Within PBEsol, Al2WO6 in P-31m is found to have a computed widest gap in the density of states around EF of 2.400 eV and a computed HOMO-LUMO gap of 2.400 eV. Within HSE06, K3AuSn4 in Pmmn is found to have a computed widest gap in the density of states around EF of 0.809 eV and a computed HOMO-LUMO gap of 0.809 eV. The Mn_Cr defect in a sheet of CrI₃ (1 in 8) was studied in HISS, where its computed widest gap in the density of states around EF equals 1.771 eV, its computed HOMO-LUMO gap equals 0.388 eV, its total spin magnetic moment of the cell equals 25 Bohr magnetons and its maximum spin magnetic moment on a single atom equals 4.484 Bohr magnetons. Within PBEsol, a neutral Ga vacancy (site 2 of 2) in GaAl2P3 in P3m1 (48-atom cell) (remark: doubtful: the moment doesn't fit the electron count, so bands are partly filled on this k-mesh) is found to have a computed widest gap in the density of states around EF of 0.953 eV and a computed HOMO-LUMO gap of 0.000 eV. Within PBEsol, the neutral Vac_Ca defect in CaP₂N₄ in Cc (28-atom cell) is found to have a computed widest gap in the density of states around EF of 3.537 eV and a computed HOMO-LUMO gap of 0.000 eV. A neutral Se-on-S antisite (site 4 of 5) in CdZn5S5Se in Cm (36-atom cell) was studied in r2SCAN0, where its computed widest gap in the density of states around EF equals 3.529 eV and its computed HOMO-LUMO gap equals 3.529 eV. Within r2SCAN, Sc₂GeTe₄ in C2/m is found to have a computed widest gap in the density of states around EF of 0.514 eV and a computed HOMO-LUMO gap of 0.514 eV. A neutral H interstitial in BaCoTaO5 in C2/c (32-atom cell) was studied in r2SCAN+rVV10 (remark: doubtful), where its computed widest gap in the density of states around EF equals 0.558 eV.